Computed values

* clean ruthenium (0001) surface, reaction AlMe3 → C3H8Al* + H* (by C-H scission; AlMe3 = trimethylaluminium) at a full inhibitor layer of acetic acid (bound by AcOH → C2H3O2* + ½ H2; 7.6 per nm²), 1.57 nm² periodic slab, gas held at 10 Pa: transition-state theory on optB88-vdW//r²SCAN+rVV10 (remark: not checked against measurements; from a constrained structure, not a true saddle; the final products' energy is unknown; the inhibitors move aside, over an unknown barrier; with estimated vibrations) base-10 logarithm of the per-site net rate in s⁻¹ at 150 °C, assuming no competing reactions -30.8, base-10 logarithm of the per-site net rate in s⁻¹ at 250 °C, assuming no competing reactions -25.2, base-10 logarithm of the per-site net rate in s⁻¹ at 350 °C, assuming no competing reactions -21.3
* Si in Fd-3m, Mg on an interstitial site at the Shockley partial with a 90° angle between Burgers vector and dislocation line, Burgers vector 1/6⟨112⟩, line along ⟨110⟩, glide plane (111), core structure: glide set, with the double-period reconstruction, one defect per 15.4 Å of line: HSE06 on r²SCAN geometries (remark: the same calculation in r2SCAN missed its lab check) binding energy to the dislocation (positive = attractive) for a mid-gap Fermi level, charge state +1 at the core and +2 in the bulk 0.77 eV, binding energy to the dislocation in charge state +2 (positive = attractive) 0.71 eV, binding energy to the dislocation in charge state +1 (positive = attractive) 1.11 eV
* amorphous InGaZnO4 quenched at 270 K/ps, In atom (neighbours O at 2.09, 2.12, 2.20, 2.20, 2.27 and 2.29 Å; nearest metal Ga at 3.05 Å; 3.47 Å from the defect) at an O vacancy holding one H (charge 0; as H on metal; the missing O was bonded to 1 In, 1 Ga and 2 Zn; nearest metals Ga at 1.9 Å, Zn at 2.4 Å, Zn at 2.5 Å, In at 2.9 Å and Ga at 3.4 Å): LAK on r²SCAN geometries (remark: not checked against measurements; a learned potential made the glass; the isotropic part lacks core polarization; this form is never the stable one in HSE06) isotropic hyperfine constant A_iso of ¹¹⁵In 68.2 MHz, ¹¹⁵In hyperfine interaction along the principal axis of weakest coupling 63.6 MHz, principal value of A(¹¹⁵In) with the second-largest magnitude 63.8 MHz, ¹¹⁵In HFCC (largest-magnitude principal component) 77.1 MHz
* ZnSe in F-43m, (110) APB, after a lateral shift from the ideal structure, 2% in-plane biaxial compressive strain: PBEsol on r²SCAN geometries (remark: not checked against measurements) planar fault energy 1839 mJ/m²
* SiBr4 adsorption complex on OH-covered amorphous HfO2, with 6.7 OH groups/nm², coverage 0.84 per nm², reacted: split into SiBr3 (on O) and Br (on Hf), 1 Br-Si bond opened: RPBE-D3//r²SCAN+rVV10 (remark: not checked against measurements; one small patch, and a learned potential made the glass; other products may be lower) energy change on reactive adsorption of the gas-phase molecule (negative if exothermic) -2.06 eV
* an O vacancy near the interface of amorphous SiO2 on amorphous InGaZnO4, 1.2 Å into the amorphous InGaZnO4 from interface 2: r²SCAN (remark: one site in one model; shallow levels aren't counted; includes a wider rearrangement of the stack; a lower structure may be missing) most stable defect charge state with the Fermi energy at the amorphous InGaZnO4 valence-band edge 2 e, stable charge state with the Fermi level at the conduction band minimum of a-InGaZnO4 0.00 e
* the gas-phase dissociation BI2 → BI + I: CCSD(T)//ωB97X-D3(BJ) (remark: not checked against measurements) bond cleavage energy at 0 K 1.98 eV
* HfO2/SiO2 on Si(110), Si atom (bonded to 4 O at 1.60 to 1.64 Å; 4.0 Å from the defect's centre; 1.4 Å into the amorphous SiO2 from the Si/SiO2 interface at the channel's upper face) at a Si dangling bond (backed by three Si, a centre of the Pb family) (charge 0; spin moment 1 μB; 0.9 Å into the Si from the Si/SiO2 interface at the channel's upper face) in a stack: PBEsol ΔSCF on HSE06 geometries (remark: atoms' shifts narrowly missed their lab check; one small model of the interface; the frozen core made Si's shifts 12% too large in test molecules; includes this model's interface dipole) initial-state part of ΔE_B(Si 2p) w.r.t. the mean E_B of interior sites in the Si with the defect absent 1.12 eV, final-state shift ΔE_FS(Si 2p) from the mean line inside defect-free Si 1.67 eV
* AlMe3 adsorbed on AlN(10-10), with one OH on each top Al and one H on each top N, coverage 1.08 per nm², intact: RPBE-D3//r²SCAN+rVV10 (remark: not checked against measurements; the surface is metastable, as it has a lower form) adsorption energy referenced to half a gas-phase Al2Me6 dimer -0.74 eV
* Al(N(CH3)2)3* + RuCl4* → Al(N(CH3)2)3Cl* + RuCl3* on the Al-terminated RuAl(100) surface: harmonic transition-state theory on rev-vdW-DF2 (remark: this method missed its lab check on barriers; the barrier may be too low, as DFT didn't follow the whole path; a lower minimum lies just before the saddle; only an estimate, as no saddle converged) log₁₀(k_1/s⁻¹), forward step, per site with θ = 1 for each adsorbed reactant, T = 200 °C 9.7, log₁₀(k_1/s⁻¹), forward step, per site with θ = 1 for each adsorbed reactant, T = 300 °C 10.3, log₁₀(k_1/s⁻¹), forward step, per site with θ = 1 for each adsorbed reactant, T = 400 °C 10.8
* gas-phase dissociative electron attachment e⁻ + Te(iPr)Cl → Te(iPr) + Cl⁻: r²SCAN-D4//ωB97X-D3(BJ) (remark: not checked against measurements; a structure keeps a stray imaginary mode) thermochemical reaction threshold ΔE(0 K) -0.88 eV
* Ta2N in P-31m, Mo diffusing interstitially: PBEsol on r²SCAN geometries (remark: not checked against measurements; a lower, disordered structure isn't counted) barrier to migration parallel to the (001) plane 0.78 eV, E_m (3D) 0.99 eV, formation energy of the highest transition state for Mo migration, referenced to bulk Mo 9.12 eV